Simulation summary

Formula; Symmetry; Method; Permittivity at 633 nm (ε1); Permittivity at 633 nm (ε2)
Al₇La₂Rh; P4̄m2, #115; r2SCAN; -5.7; 28
Au₆CaPd₅; Cmmm, #65; r2SCAN; -3.8; 15
NiPd₃Se₈; C2/m, #12; r2SCAN+rVV10; -9.4; 29
As₂CaLaRh₂; Imm2, #44; r2SCAN; 0.37; 17
Ag3Ga3Sn; P63/mmc; r2SCAN; -27; 21
PdTmZn; P6̄2m, #189; r2SCAN; -8.8; 12
BSe₃Te₄Y₈; R3̄m, #166; r2SCAN+rVV10; 0.31; 6.9
Ir₂SrTaZr; I4̄m2, #119; r2SCAN; 3.2; 13
Co2NiRh; Pmma; r2SCAN; -13; 26
Ir₂SrTaTi; I4̄m2, #119; r2SCAN; 4.4; 16
BaFe2As2; I4/mmm; r2SCAN; 5.7; 16
Y2Ni3PdGa4; P-4m2; r2SCAN; -5.4; 14